First-principles data

| Crystal | System | Theory | Remark | Result |
|---|---|---|---|---|
| hydroxylated β-Ga₂O₃(010) (5.8 terminal and 5.8 bridging OH/nm²) after adsorption of 0.7 HCl/nm² | reaction HCl(g) → HCl(surface, split or whole), 1.37 nm^2 surface supercell | rev-vdW-DF2//r²SCAN+rVV10 | not checked against measurements | mean energy of reaction for building up this coverage from zero -1.38 eV |
| amorphous mixed oxide of indium, gallium and zinc in the atomic proportions 1:3:6 | O atom (bonded to 1 Ga and 3 Zn; to 1 Ga and 2 Zn without the defect; 2.94 Å from the defect) at an O vacancy holding two H (charge +2; as one H on metal and a hydroxyl; the missing O was bonded to 1 Ga and 3 Zn; nearest metals Ga at 1.7 Å, Zn at 2.0 Å, Zn at 2.1 Å, Zn at 2.4 Å and Ga at 3.3 Å) | LAK on r²SCAN geometries | such values missed their lab check; a learned potential made the glass; includes a lasting rearrangement of the glass | ¹⁷O quadrupole coupling constant (C_Q) -3.12 MHz |
| amorphous Si₃N₄, surface groups: 4.3 NH₂/nm² + 4.3 NH/nm² | reaction [C5H7O2]* + Mo(NMe2)4 → NMe2* + [C5H7O2]Mo(NMe2)3 (Mo(NMe2)4 = tetrakis(dimethylamido)molybdenum) at a full inhibitor layer of acetylacetone (enol) (bound by Hacac + NH2* → C5H7O2* + NH3; 3.4 per nm²), surface cell area 1.16 nm², p = 10 Pa | transition-state theory on rev-vdW-DF2//r²SCAN+rVV10 | not checked against measurements; from a constrained structure, not a true saddle; its edge-sharing tetrahedra may be unusually reactive; one patch of a glass that a learned potential made; the final products' energy is unknown; the slab has a lower form; with estimated vibrations | log10 of net reaction events per site per second at 150 °C, disregarding competing reactions -58.3; log10 of net reaction events per site per second at 250 °C, disregarding competing reactions -47.7; log10 of net reaction events per site per second at 350 °C, disregarding competing reactions -40.5 |
| aqueous cleavage of the Al-N bond of Al(OH)2(H2O)-NHAl(OH)2(H2O) (a cluster model of AlN) by H2O2 (keeping its O-O bond) | extra explicit waters: 3, etchant: 1 M, path: new group binds to the metal first | DLPNO-CCSD(T)/CBS//B3LYP-D4 plus ωB97M-V/SMD solvation | this method missed its lab check; includes the metal's uptake of water; the metal may hold too few waters; forms with a further bridge, which can be much lower, were left out | ΔG of the reactant complex vs. separated reactants (25 °C) 5.5 kJ/mol; first transition-state free energy referenced to the reactants at infinite separation (aluminum–oxygen bond formation, 25 °C) 25.4 kJ/mol; free-energy difference at 25 °C (first intermediate, with the bond intact and a non-water entering group attached to the metal, minus separated reactants) 16.7 kJ/mol; free energy at 25 °C of the second activated complex (2 hydrogen transfers) relative to the sum of the individual reactant free energies 27.7 kJ/mol; G(INT2) − G(separated reactants) at 25 °C (bond intact, new non-aqua ligand on the metal) 16.2 kJ/mol; free energy of the third transition state (Al-N bond breaking with hydrogen transfer) with respect to the isolated reactants at 25 °C 62.1 kJ/mol |